compound; space group; functional; remark; highest-frequency Γ mode without LO–TO splitting [cm^-1]
cubic CrAsSe; P213, #198; r2SCAN; without LO-TO splitting; 273
monoclinic Mo3Hf2Ge4; P21/c, #14; PET-OMAD-S (machine-learned potential); without LO-TO splitting; 301
Zr2Ti2N3; C2/m; MACE-MPA-0 (machine-learned potential); without LO-TO splitting; 512
tetragonal Al2GeTe; I-42d, #122; PBEsol; without LO-TO splitting; 381
tetragonal Zn2ScLa; P4/mmm, #123; PBEsol; without LO-TO splitting; 198
hexagonal AlAuHf; P63/mmc, #194; PET-OMat-S (machine-learned potential); without LO-TO splitting; 305
monoclinic Mo2La2C3; C2/m, #12; PBEsol; without LO-TO splitting; 638
tetragonal ordered Ta0.8Nb0.2Mo; P4/mmm, #123; PBEsol; without LO-TO splitting; 255
cubic CuAgYLa; F-43m, #216; PBEsol; without LO-TO splitting; 128
Pd6Ge2S; P-62m; PET-OMat-S (machine-learned potential); without LO-TO splitting; 238
tetragonal Ag5Pt3; P4/mmm, #123; EAM (force field); without LO-TO splitting; 172
monoclinic PtTa5; C2/m, #12; MACE-MPA-0 (machine-learned potential); without LO-TO splitting; 156
CsHSe; P21/m; PBEsol; without LO-TO splitting; 2291
SrIrCoB2; I-4m2; PET-OMat-S (machine-learned potential); without LO-TO splitting; 662
tetragonal Zn3Au2Rh; P4/mmm, #123; PET-OMat-S (machine-learned potential); without LO-TO splitting; 191
tetragonal Au5MgSr; I-4m2, #119; PBEsol; without LO-TO splitting; 284